Computed values

According to DFT-PBEsol, Cu incorporated on the Mg sublattice in orthorhombic magnesium silicon nitride (Pna2_1, no. 33) (on 1 of 8 sublattice sites) has a cell parameter a of 5.251 Å, a unit-cell edge length b of 6.466 Å, a unit-cell edge length c of 4.988 Å, a mean dopant-site bond length (CN = 4) of 2.067 Å and a volumetric strain based on volume per atom of -0.662 %. At the DFT-PBE level, N incorporated on the C sublattice (site 8 of 8) in rhombohedral SiC4 (R3m, no. 160) (on 1 of 32 sublattice sites) shows a cell parameter a of 2.760 Å, a unit-cell edge length c of 34.31 Å, a mean dopant-site bond length (CN = 4) of 1.815 Å and a volumetric strain based on volume per atom of -0.833 %. According to PBE+D3(BJ), Br substituting for S (site 2 of 3) in Ga8Se5S3 (P1) (1 in 6) has a cell parameter a of 3.747 Å, a unit-cell edge length b of 6.468 Å, a unit-cell edge length c of 16.25 Å, a mean dopant-site bond length (CN = 3) of 2.709 Å and a volumetric strain based on volume per atom of 1.523 %. According to DFT-PBE, Si incorporated on the Ga sublattice (site 2 of 2) in monoclinic cadmium gallium selenide (CdGa2Se4) (C2, no. 5) (10% Si-doped, under +1.5% (110) epitaxial strain) has a cell parameter a of 8.254 Å, a unit-cell edge length b of 11.14 Å, a unit-cell edge length c of 5.895 Å, a mean dopant-site bond length (CN = 4) of 2.378 Å and a volumetric strain based on volume per atom of 0.332 %. At the DFT-PBEsol level, Al incorporated on the Zn sublattice in spinel zinc gallate (on 1 of 4 sublattice sites) shows a cell parameter a of 8.358 Å, a mean dopant-site bond length (CN = 4) of 1.836 Å and a volumetric strain based on volume per atom of 0.662 %. At the rVV10 level, monoclinic PbSnGe2Se2S2 (Pm, no. 6) shows a cell parameter a of 4.382 Å, a unit-cell edge length b of 4.064 Å, a unit-cell edge length c of 11.48 Å, a ρ of 5.630 g cm⁻³, a mean nearest-neighbor separation of 2.567 Å and an average distance from Se to the nearest atom of 2.664 Å. At the DFT-PBEsol level, cubic CdZr3 (Pm-3m, no. 221) shows a cell parameter a of 4.384 Å, a ρ of 7.608 g cm⁻³, a mean nearest-neighbor separation of 3.100 Å and a separation of the closest pair of atoms of 3.100 Å. At the PBE+D3(BJ) level, monoclinic ordered InSe0.5S0.5 (Cm, no. 8) shows a cell parameter a of 20.54 Å, a unit-cell edge length b of 3.961 Å, a unit-cell edge length c of 8.511 Å, a ρ of 5.096 g cm⁻³, a mean nearest-neighbor separation of 2.578 Å and a conventional unit cell angle β of 105.9 deg.